1. TiN(100) (clean surface), F atom (in F5W; bonded to W, and to Ti of the surface; one of 4 alike) of the adsorbed product of the step WF6 → WF5* + F*, coverage 0.86 × 10¹⁴ cm⁻²: r2SCAN ΔSCF on r2SCAN+rVV10 geometries (remark: its lab check passed, but had no case like this; the program warned about the relaxation's electronic state; the product may have lower forms) F 1s BE (vs. E<sub>F</sub>, one-point calibration to experiment) 685.10 eV
2. carbon (space group Fd-3m), Al<sub>C</sub>-S<sub>C</sub> associate, ground-state configuration in each charge state: r2SCAN acceptor ionization energy (0/-1) 3.96 eV, pressure coefficient of the (0/-1) charge transition level with respect to the valence band edge 6 meV/GPa, shift per unit pressure of the (0/-1) trap depth measured from the conduction band edge, E<sub>C</sub> − E<sub>T</sub> -1 meV/GPa